Calculated properties

## Na3N (space group P6/mmm), (11-20) surface, 6.6 Å film
AM05 results
remark: doubtful
density of states N(E) averaged over approximately E$_F$ ± 0.2 eV: 0.412 states/eV per atom